Computed values

formula	system	theory	remark	result
an O vacancy near the interface of amorphous Al2O3 on amorphous In3GaZn2O8	5.2 Å into the amorphous Al2O3 from interface 1	r²SCAN	one site in one model; one charge is only metastable; a nearby site is lower; a lower state of another sort isn't counted; a lower structure may be missing; the same calculation in HSE06 missed its lab check	+2/+1 CTL referenced to the VBM of amorphous In₃GaZn₂O₈ 2.94 eV; +2/0 CTL referenced to the VBM of amorphous In₃GaZn₂O₈ 2.64 eV
Al_In + H near the interface of amorphous HfO₂ on amorphous In₃GaZn₂O₈	1.5 Å into the a-In₃GaZn₂O₈ from interface 1	HSE	one site in one model; a metastable level; this method missed its lab check	0/-1 CTL referenced to the VBM of amorphous In₃GaZn₂O₈ 1.21 eV